Simulation summary

BeGa2SnP4 (I-42m, No. 121) by r2SCAN => formation energy -0.4 eV/atom
FeSn(10-10) [P6/mmm]/TiO2(101) [P42/mnm] junction by r2SCAN+rVV10 (remark: this method failed a lab check: work of separation) => work of separation 1.23 J/m²
I4/mcm SrS2(112) on Fd-3m ZnCr2O4(110) by r2SCAN+rVV10 with HSE06 band edges => valence offset (film less substrate) 1.70 eV, conduction offset (film less substrate) -0.177 eV
MnF2(110) [P42/mnm]/MgSiAs2(110) [I-42d] junction by r2SCAN+rVV10 => work of separation 0.620 J/m², shortest distance across 1.88 Å, interface dipole 0.369 eV
BN(0001) [P63/mmc]/RbNdS2(0001) [R-3m] junction by r2SCAN+rVV10 => work of separation 0.182 J/m², shortest distance across 3.48 Å, interface dipole 0.194 eV
P63/mmc Ti(0001) on Fd-3m C(111) by r2SCAN+rVV10 with HSE06 band edges (remark: this method failed a lab check: a barrier's change between two metals on one substrate) => electron barrier 4.20 eV, hole barrier 1.10 eV
YNi2(111) [Fd-3m]/Li2O(111) [Fm-3m] junction by r2SCAN+rVV10 => shortest distance across 2.25 Å, interface dipole 2.32 eV
La2ZrO5 (Pnma, No. 62) by r2SCAN => magnetic moment 0.0 μB/atom
Ag(110) [Fm-3m]/Al2O3(01-12) [R-3c] junction, lattice match 2 by r2SCAN+rVV10 (remark: this method failed a lab check: work of separation) => work of separation 0.807 J/m²
Al0.0625Ga0.9375As0.5Sb0.5/In0.0625Al0.9375As on InP(001) by HSE06 + spin-orbit coupling => electron barrier from the first layer into the second 0.0887 eV, hole barrier from the first layer into the second 0.747 eV, calculated first layer's gap 0.824 eV, calculated second layer's gap 1.66 eV
NaF(100) [Fm-3m]/RbLuSe2(11-20) [R-3m] heterojunction, lattice match 2 by r2SCAN+rVV10 with HSE06 band edges => valence offset (film less substrate) -5.26 eV, conduction offset (film less substrate) 0.917 eV
CoNi (Pmma, No. 51) by r2SCAN => shear modulus 95 GPa, Young's modulus 250 GPa [measured: CoNi (fcc, Fm-3m): shear modulus 69.6 GPa, Young's modulus 183.4 GPa (tensile test)]
F-43m BN(110) on Fd-3m La2Zr2O7(110) by r2SCAN+rVV10 => work of separation 1.03 J/m², shortest distance across 1.46 Å, interface dipole 1.90 eV
La2O3(0001) [P-3m1]/ZnO(0001)A [P63mc] heterojunction by r2SCAN+rVV10 with HSE06 band edges => valence offset (film less substrate) -0.153 eV, conduction offset (film less substrate) 2.60 eV
ZnF2(100) [P42/mnm]/Ge(110) [Fd-3m] heterojunction by r2SCAN+rVV10 with HSE06 band edges => valence offset (film less substrate) -4.97 eV, conduction offset (film less substrate) 0.514 eV
BeTe(001) covered by TiAl by r2SCAN => interface energy 0.725 J/m²